First-principles data

Q: What does rev-vdW-DF2 give for Nb4ZnAlC2 (P-6m2)?
A: The density of electronic states g(E) within roughly 0.2 eV on either side of the Fermi level is 0.446 states/eV per atom.

Task: estimate the MS-B86bl result for TiN (P63/mmc).
Answer: density of electronic states g(E) within roughly 0.2 eV on either side of the Fermi level 0.494 states/eV per atom, Fermi-surface average of v_F 4.844 10⁵ m/s and total energy with respect to the NaCl-type structure 135.4 meV atom⁻¹

Q: What does TM give for Ti2TaSb (P4/mmm) (on the lattice of Ti2TaBi)?
A: The density of electronic states g(E) within roughly 0.2 eV on either side of the Fermi level is 0.760 states/eV per atom and the Fermi-surface average of v_F is 3.281 10⁵ m/s.

Q: What does PBEsol give for MoN (R3m) (fixed TiN cell)?
A: The density of electronic states g(E) within roughly 0.2 eV on either side of the Fermi level is 0.400 states/eV per atom, the Fermi-surface average of v_F is 5.956 10⁵ m/s, the ħω_p (directional average) is 6.469 eV, the basal-plane Drude plasma energy ħω_p is 7.417 eV, the c-axis Drude plasma frequency is 3.940 eV and the ρ_0λ averaged over transport directions is 7.446 10⁻¹⁶ Ω m².

Task: estimate the HSEsol+SOC result for YZrIr2Al (I-4m2) (+2.4% uniaxial strain along [001]).
Answer: density of electronic states g(E) within roughly 0.2 eV on either side of the Fermi level 0.458 states/eV per atom and applied uniaxial stress (σ > 0 for tension) 3.902 GPa

Q: What does r2SCAN give for W6MoSn (Pm-3)?
A: The density of electronic states g(E) within roughly 0.2 eV on either side of the Fermi level is 0.546 states/eV per atom.

Task: estimate the PBEsol result for BeCu4S4Te (R3m).
Answer: density of electronic states g(E) within roughly 0.2 eV on either side of the Fermi level 0.550 states/eV per atom

Q: What does r2SCAN give for AgIn2 (R-3m)?
A: The density of electronic states g(E) within roughly 0.2 eV on either side of the Fermi level is 0.378 states/eV per atom and the Fermi-surface average of v_F is 11.78 10⁵ m/s.